{"compound": "LiSr2Fe2N3", "space_group": "C2/c", "method": "r²SCAN", "rms displacement along one axis at 0 K (Li) [Å]": 0.084, "rms displacement along one axis at 0 K (Sr) [Å]": 0.040, "rms displacement along one axis at 0 K (Fe) [Å]": 0.041, "rms displacement along one axis at 0 K (N) [Å]": 0.059}
{"compound": "ZrBeSi", "space_group": "P63/mmc", "method": "HSE06+SOC", "undoped Seebeck coefficient (a, 300 K) [μV/K]": -18, "undoped Seebeck coefficient (a, 600 K) [μV/K]": -16, "undoped Seebeck coefficient (a, 900 K) [μV/K]": -13, "undoped Seebeck coefficient (c, 300 K) [μV/K]": -8, "undoped Seebeck coefficient (c, 600 K) [μV/K]": -16, "undoped Seebeck coefficient (c, 900 K) [μV/K]": -24}
{"compound": "K2HI", "space_group": "Pnma", "method": "r2SCAN+rVV10", "isochoric specific heat at 298 K [J/(g K)]": 0.417}
{"compound": "SnIrSe", "space_group": "P21/c", "method": "r²SCAN", "electronic permittivity": 18.8, "ionic permittivity": 8.69, "refractive index": 4.33, "birefringence": 0.148, "reflectance below the gap": 0.391, "electronic polarisability [Å³ per formula unit]": 12.5}
{"compound": "CaAl2P2", "space_group": "P63/mmc", "system": "at 600 K", "method": "r²SCAN", "frequency below which heat is carried (50%) [cm-1]": 116, "frequency below which heat is carried (90%) [cm-1]": 209}
{"compound": "Al2SbP", "space_group": "I-42d", "method": "r2SCAN+SOC", "undoped Seebeck coefficient with scattering by density of states (900 K) [μV/K]": -479}
{"compound": "LaGeSbO6", "space_group": "P312", "system": "at a temperature of 300 K", "method": "r²SCAN", "frequency below which heat is carried in 100 nm grains (50%) [cm-1]": 85, "frequency below which heat is carried in 100 nm grains (90%) [cm-1]": 300}
{"compound": "Ca5Se4S", "space_group": "Immm", "method": "r2SCAN+rVV10", "rms displacement at 298 K (Ca, a) [Å]": 0.092, "rms displacement at 298 K (Ca, b) [Å]": 0.094, "rms displacement at 298 K (Ca, c) [Å]": 0.093, "rms displacement at 298 K (Se, a) [Å]": 0.088, "rms displacement at 298 K (Se, b) [Å]": 0.086, "rms displacement at 298 K (Se, c) [Å]": 0.088}